First-principles data

Task: estimate the DFT (r2SCAN) result for an extra B atom in amorphous Ti35Al15N50 (in one cell, at the highest saddle of the easiest endless path, with nearby atoms N 1.43, N 1.44, Ti 2.23, Ti 2.33, Ti 2.53 Å away) (remark: a learned potential made the glass).
Answer: AIM charge of B 1.45 e, estimated boron partial volume v_B 0.0 Å^3, change in the cell's magnetic moment on adding B 0.83 μ_B and max. host atom displacement (Ti moves most) 0.57 Å

Q: What does BEEF-vdW on rescaled rev-vdW-DF2 geometries give for Sn in place of one Ru atom 0.3 Å below the Ru(10-11) surface (remark: the same calculation in rev-vdW-DF2 missed its lab check on pure metals)?
A: The formation energy of substitutional Sn on the Ru site (relative to bulk solid α-Sn and Ru) is -1.41 eV and the segregation energy relative to the equivalent site 4.4 Å below the surface (negative if this site is favored) is -2.09 eV.

Task: estimate the HSE06 ΔSCF on r2SCAN+rVV10 geometries result for a C atom (in CH3; bonded to 3 H, and to Si of the surface) of reacted Pt(MeCp)Me3 (split into C9H15Pt (on N and Si) and H (on N)) on bare (0001) β-Si<sub>3</sub>N<sub>4</sub> (surface coverage 0.67 nm⁻²) (remark: its lab check passed, but had no case like this; the surface is metastable, as it has a lower form; other products may be lower).
Answer: C 1s binding energy (referenced to the vacuum level of the adsorbate-free surface, calibrated to one measured line) 290.05 eV

Task: estimate the DD-PBE0 on HSE06 geometries result for the Va<sub>Ga</sub>–Sn<sub>Ga</sub> center in β-Ga<sub>2</sub>O<sub>3</sub> (charge -1, spin 1/2, on the Ga site with 4 O at a mean 1.84 Å and the Ga site with 4 O at a mean 1.84 Å, about Cs symmetry, nucleus: Sn with 6 O at 2.02 to 2.06 Å, part of the defect, 3.71 Å from the atom with the most spin) (remark: this charge is never the stable one).
Answer: net spin within the atom's Voronoi cell 0.000 electrons

Q: What does TASK give for an O dangling bond singly back-bonded to Ge near the interface of GeO<sub>2</sub> on an Ge(110) substrate (depth in a-GeO<sub>2</sub> = 1.6 Å, relative to interface 1) (remark: one site in one model; shallow levels aren't counted; the defect moves or rebonds away from this site; a nearby site is lower; a lower state of another sort isn't counted; its rebonding leaves an atom further out short of a bond)?
A: The preferred charge state for a Fermi level at the Ge valence-band edge is 0.00 e and the thermodynamically stable charge state for E<sub>F</sub> at the Ge CBM is -1 e.

Q: What does DD-r2SCAN give for the Ag<sub>Mg</sub> defect in MgO (spin-polarized, total moment 1 μB at charge state 0 and 0 μB at charge state -1)?
A: The (0/1-) thermodynamic transition level above the valence band edge is 3.64 eV and the (0/1-) thermodynamic transition level below the conduction band edge is 4.98 eV.

Q: What does r2SCAN ΔSCF give for the O<sub>P</sub>–N<sub>P</sub> center in GaP (charge -1, atom: N with 4 Ga at 2.01 to 2.08 Å, part of the defect) (remark: such values missed their lab check; one k-point can split like atoms by about 0.3 eV)?
A: The N 1s core-level binding energy shift relative to substitutional N on the P site in charge state 0 is -0.55 eV, the N 1s initial-state CLS vs. N_P (q = 0) is -0.56 eV and the final-state relaxation contribution to the N 1s BE shift (reference: N on the P sublattice at charge 0) is 0.01 eV.

Q: What does rev-vdW-DF2 give for the reaction SiHCl3* → SiHCl2* + Cl* on Si-terminated tetragonal MoSi2(112) precovered with 12.1 O per nm² (1.24 nm² cell) (remark: not checked against measurements; the surface itself rearranges; the layer has a lower arrangement that the search missed; may include a further rebuilding of the surface)?
A: The ΔE<sub>r</sub> (each adsorbed species calculated separately) is -0.11 eV.

Task: estimate the PBEsol + a wind-force scattering model result for the jump of one host Si atom into a neighboring Si vacancy in Ti5Si3 (P63/mcm) (3.88 Å jump with fractional vector 0, -0.39, 0.5) (remark: the same calculation in r2SCAN missed its lab check; may be far off, as the crystal has few carriers; not relaxed in its magnetic state; the calculated sign isn't robust; its sign is often wrong in transition metals; the jump passes through an intermediate minimum).
Answer: wind effective charge–resistivity product K for current along the hop direction (negative if the atom is pushed with the electrons) -179 μΩ-cm

Q: What does RPBE//rev-vdW-DF2 give for the reaction Sc(cyclo[CCHCHCHCH])(Me-amd)(Cp)* → Sc(Me-amd)(Cp)* + cyclo[CCHCHCHCH]* on Sc/Si-terminated ScSi(010) (axes c < a < b) (Me-amd: N,N'-dimethylacetamidinate) (remark: this method puts whole depositions too far uphill; an adsorbate's ring lies on the surface, and has nearly left its metal)?
A: The ΔE<sub>r</sub> (each adsorbed species calculated separately) is -0.36 eV.

Task: estimate the HSE06 on r2SCAN+rVV10 geometries result for wurtzite GaN with Mg on 12.5% of the cation sites and Ge on 12.5% of the cation sites (stress-free, one quasi-random Ga36Mg6Ge6N48 cell, lowest unconstrained path found for polarization reversal in 48 formula units).
Answer: computed electronic band gap (at the transition state) 2.6 eV

Q: What does DFT (r2SCAN) give for oxygen-doped wurtzite AlN (6.25% of the anion sites) with 2.08% compensating cation vacancies ((0001) film at +3% biaxial strain, Al47N45O3 cell, lowest unconstrained path found for polarization reversal in 48 formula units) (remark: not checked against measurements)?
A: The ferroelectric switching barrier is 68.4 meV per formula unit.

Task: estimate the hybrid DFT (HSE06) result for the Li<sub>i</sub>–Ca<sub>Ga</sub> center in GaN (charge +1, spin 1/2, about Cs symmetry, nucleus: Li with 3 N at 1.95 to 2.01 Å, 5 Ga at 2.34 to 2.47 Å and 1 Ca at 2.47 Å, part of the defect, 4.57 Å from the atom with the most spin).
Answer: smallest-magnitude principal component of the ⁷Li HFC tensor 0.14 MHz, intermediate-magnitude principal value of the ⁷Li hyperfine tensor -0.86 MHz and A(⁷Li) principal value (largest in magnitude) -0.88 MHz

Task: estimate the harmonic transition-state theory on rev-vdW-DF2 result for SiBrCH3(ads) → SiCH3(ads) + Br(ads) on C54-TiSi2(131) (Si/Ti termination, a < b < c) (remark: this method missed its lab check on barriers).
Answer: log10 of the forward rate constant in s⁻¹ at 200 °C 11.6, log10 of the forward rate constant in s⁻¹ at 300 °C 11.6, log10 of the forward rate constant in s⁻¹ at 400 °C 11.7 and log10 of the reverse rate coefficient in s⁻¹ per surface site at 300 °C, for unit coverages of the reacting species 3.1

Q: What does DFT (PBEsol) give for rutile-structured TiO<sub>2</sub> with Ti-site co-substitution of 2 Y and 1 Mo per 16-f.u. supercell (most favorable arrangement found, P1 symmetry, no external stress) (remark: not checked against measurements; the rutile cell is partly reconstructed; the rutile cell can't hold a distortion that may lower it)?
A: The lowest zone-centre optical mode frequency (48-atom cell, LO–TO splitting neglected) is 46 cm-1 and the ω<sub>max</sub>(Γ) (optical modes, 48-atom cell, no LO-TO splitting) is 842 cm-1.

Task: estimate the ωB97X-D3(BJ) result for the gas-phase oxidative addition of GeH<sub>4</sub> to Pt(CH<sub>3</sub>)<sub>2</sub> to form PtH(GeH<sub>3</sub>)(CH<sub>3</sub>)<sub>2</sub> (remark: a species has a lower, rearranged form; the bond is only partly broken in the product).
Answer: d(Ge–H) of the broken bond in the product 1.76 Å, Mayer bond index for the cleaved Ge-H bond in the product 0.45, new Pt–Ge bond length in the product 2.48 Å, MBO of the newly formed Pt–Ge bond in the product 0.62, new Pt–H bond length in the product 1.68 Å and MBO of the newly formed Pt–H bond in the product 0.48

Q: What does DFT (r2SCAN) give for interstitial F next to interstitial F in CaF2 (Fm-3m) (in its lowest form at each charge) (remark: the spin is unsure; not checked against measurements)?
A: The relaxation volume (charge state +1, electron reservoir at the VBM) is 18.0 Å^3 and the relaxation volume in charge state +1 with the Fermi level at the conduction band minimum is 28.8 Å^3.

Q: What does DFT (r2SCAN) give for the H<sub>i</sub>–Be<sub>Si</sub> center in 4H-SiC (charge-state-specific ground-state geometry) (remark: its two charges lie on unlike sites or axes; not checked against measurements)?
A: The (0/1-) thermodynamic transition level above the valence band edge is 0.19 eV, the pressure coefficient of ε(0/-1) − E<sub>V</sub> is 1 meV/GPa and the shift per unit pressure of the (0/-1) trap depth measured from the conduction band edge, E<sub>C</sub> − E<sub>T</sub> is 2 meV/GPa.

Task: estimate the LAK on r2SCAN geometries result for a Zn atom (bonded to 4 O; 3.45 Å from the defect) at interstitial H (charge +1; as a hydroxyl; nearest metals Ga at 2.5 Å, Zn at 2.6 Å, Zn at 2.7 Å, Ga at 2.8 Å and Zn at 3.0 Å) in amorphous Ga-Zn-O with Ga:Zn = 1:2 (remark: such values missed their lab check; a learned potential made the glass; includes a lasting rearrangement of the glass).
Answer: C_Q(⁶⁷Zn) -17.0 MHz

Task: estimate the HSE06 on r2SCAN+rVV10 geometries result for HfO<sub>2</sub> (polar orthorhombic Pca2₁) doped with Eu on 6.25% of the cation sublattice and charge-balanced by vacancies on 1.56% of O sites (σ = 0, Hf<sub>30</sub>Eu<sub>2</sub>O<sub>63</sub> SQS (one configuration), homogeneous P reversal through P4_2/nmc) (remark: the tetragonal structure is distorted; 4f levels left out).
Answer: computed electronic band gap (at the transition state) 5.4 eV

Task: estimate the RPBE//rev-vdW-DF2 result for the reaction Ni(CH2CHCH2)(Cp)* → Ni(Cp)* + CH2CHCH2* on Al-terminated Ni2Al3(10-11) (remark: this method puts whole depositions too far uphill).
Answer: ΔE<sub>r</sub> (each adsorbed species calculated separately) -3.10 eV

Task: estimate the HSE06 on r2SCAN geometries result for an O atom (bonded to 4 Zn; 3.06 Å from the defect) at interstitial H (charge -1; as H on metal; nearest metals Zn at 1.6 Å, Ga at 2.6 Å, Zn at 2.7 Å, Zn at 3.0 Å and Ga at 3.0 Å) in amorphous Ga-Zn-O with Ga:Zn = 1:5 (remark: such values missed their lab check; a learned potential made the glass; usually not the lowest form at this charge; includes a lasting rearrangement of the glass).
Answer: oxygen-17 quadrupolar coupling C_Q -1.72 MHz

Q: What does ωB97M-V/C-PCM//B3LYP-D4 give for the aqueous cleavage of the Ga-N bond of GaCl2(H2O)-NHGa(OH)2(H2O) (a cluster model of GaN) by HF (3 further explicit waters, etchant at 1 mol/L, a path on which the metal first binds the new group) (remark: this method missed its lab check; the metal has fewer neighbors than in many solids, so may react far more easily than its film; the metal may hold too few waters; ωB97M-V's barriers on metals are below measured ones; forms with a further bridge, which can be much lower, were left out)?
A: The Δ‡G at 25 °C (greatest increase from the reactants or any preceding local minimum) is 42.7 kJ/mol and the log10 of the reaction rate per bond in 1/s from the Eyring equation at 25 °C with 1 M etchant is 5.3.

Q: What does hybrid DFT (HSE06) give for vanadium on the titanium site in rutile TiO<sub>2</sub> (charge 0, spin 1/2, about C2v symmetry, nucleus: O with 3 Ti at 1.93 to 2.00 Å, 5.45 Å from the atom with the most spin, mean of 4 alike) (remark: its structure isn't quite that of the measured centre)?
A: The isotropic ¹⁷O HFCC is -0.94 MHz, the ¹⁷O dipolar hyperfine coupling T (A∥ = a<sub>iso</sub> + 2T) is -0.05 MHz and the net spin within the atom's Voronoi cell is 0.000 electrons.

Q: What does LAK on r2SCAN geometries give for Si-doped GaAlAs<sub>2</sub> (P-4m2, 6.25% of Al sites substituted, 6.8×10²⁰ cm⁻³) (chemically ordered alloy, periodic neutral impurities, r2SCAN lattice of the undoped host, spin-orbit coupling neglected) (remark: the same calculation in HSE06 missed its lab check)?
A: The computed shift in band-gap energy when the undoped host is given as many electrons, balanced by a uniform positive background charge is -0.003 eV.

Q: What does HISS give for the Na<sub>i</sub>–Au<sub>Si</sub> center in Si (spin-polarized, total moment 1 μB at charge state +1 and 0 μB at charge state 0) (remark: the spin is unsure; such values missed their lab check)?
A: The reorganization energy in charge state +1, from the optimized geometry of charge state 0 is 0.14 eV, the Huang-Rhys parameter for charge state +1, from the relaxed geometry of charge state 0 is 6.8, the effective phonon energy at charge +1, +1/0 configuration coordinate is 21 meV, the reorganization energy in charge state 0, from the optimized geometry of charge state +1 is 0.14 eV, the Huang-Rhys parameter for charge state 0, from the relaxed geometry of charge state +1 is 6.7 and the effective phonon energy at charge 0, +1/0 configuration coordinate is 21 meV.

Task: estimate the r2SCAN+rVV10 result for the etch step (*Ge)2(*GeH)SiH + H2O2(g) → (*Ge)(*GeH)SiH(OH) + *Ge(OH) (H2O2 breaking the Si-Ge back bond) on (2×1)-reconstructed Si<sub>0.5</sub>Ge<sub>0.5</sub>(100) surface with each dimer atom terminated by one hydrogen atom (fourfold-coordinated Si, initially 1.49 Å from H and 2.38/2.39/2.45 Å from its Ge neighbors, 2.39 Å bond dissociates, 1.22 nm² simulation cell) (remark: not checked against measurements; one random arrangement of the alloy).
Answer: E<sub>ads</sub> of the reactant (negative if bound) -0.32 eV and reaction energy ΔE<sub>r</sub> (product relative to isolated reactants) -3.75 eV

Task: estimate the HSE06-D3(BJ)//r2SCAN+rVV10 with a CCSD(T) cluster correction result for the reaction O-H* + O-VCl3* → (O)2VCl2* + HCl (later ligand exchange; following O-H* + VCl4 → O-VCl3* + HCl; the grafted V is bonded to one O and one OH of the surface) on amorphous SiO2 with 4.1 OH per nm² (1.45 nm² cell) (remark: r2SCAN+rVV10 missed its lab check on barriers; one patch of a glass that a learned potential made).
Answer: reaction barrier 0.94 eV and reverse activation energy from the adsorbed products 0.63 eV

Q: What does rev-vdW-DF2 give for CH2CC adsorbed on Ir(100)?
A: The d(C_ads–Ir_surf), shortest is 1.96 Å, the largest C-C bond length inside the adsorbate is 1.43 Å and the C-H bond length of the adsorbed species is 1.09 Å.

Q: What does HSE06 on r2SCAN geometries give for a Ga atom (bonded to 5 O; 3.55 Å from the defect) at an O vacancy (charge 0; the missing O was bonded to 2 In, 1 Ga and 1 Zn; nearest metals In at 1.9 Å, Ga at 2.2 Å, Zn at 2.4 Å, In at 2.8 Å and Ga at 3.5 Å) in amorphous 2:3:1 indium-gallium-zinc oxide (remark: such values missed their lab check; a learned potential made the glass)?
A: The ⁷¹Ga quadrupole coupling C_Q (eQV_zz/h) is -24.6 MHz.

Task: estimate the r2SCAN on HSE06 geometries result for Al on Si's site next to Y on Zr's site in ZrSiO4 (I41/amd) (charge -1, spin 1/2, about Cs symmetry, nucleus: Si with 4 O at 1.62 to 1.63 Å, 3.51 Å from the atom with the most spin, mean of 2 alike).
Answer: net spin within the atom's Voronoi cell -0.001 electrons

Task: estimate the DFT (r2SCAN) result for interstitial Rh in alpha-Al2O3 (R-3c) (in its lowest form at each charge) (remark: not checked against measurements).
Answer: (3+/2+) thermodynamic transition level above the valence band edge 2.59 eV, pressure coefficient of ε(+3/+2) − E<sub>V</sub> -10 meV/GPa and shift per unit pressure of the (+3/+2) trap depth measured from the conduction band edge, E<sub>C</sub> − E<sub>T</sub> 60 meV/GPa